Simulation summary

underdense amorphous InGaZnO<sub>4</sub> of density 5.24 g/cm³, O atom (bonded to 1 In, 2 Ga and 1 Zn; 3.54 Å from the defect) at interstitial H (charge -1; as H on metal; nearest metals Ga at 1.6 Å, In at 2.7 Å, Ga at 2.7 Å, Ga at 2.9 Å and Zn at 2.9 Å)
functional: r²SCAN
remark: not checked against measurements; a learned potential made the glass; usually not the lowest form at this charge; without the cell's charged background, about 0.2 eV higher per unit of positive charge; with the core hole its sign may differ
initial-state O 1s core-level binding energy shift relative to the O average in the defect-free film: 0.29 eV
O 1s binding energy shift in the initial-state approximation, relative to the same atom without the defect: -0.26 eV